hydroxylated (-111) surface of monoclinic HfO2 with 2.3 terminal and 2.3 bridging OH groups per nm², surface Hf atom (bonded to 6 O, and to Cl of the adsorbate; 1.7 Å below the adsorbate-free surface's top heavy atom; one of 2 alike) beside the adsorbed product of the step O-H* + HfCl4 → O-HfCl3* + HCl, adsorbed at an areal density of 0.76/nm²
functional: PBEsol ΔSCF on r2SCAN+rVV10 geometries
remark: its lab check passed, but had no case like this; its calibration, in a metal, may not carry over; the product may have lower forms; less sure for a transition metal in a compound
BE(Hf 4f7/2) relative to E_vac of the surface prior to adsorption (single-line experimental calibration): 21.09 eV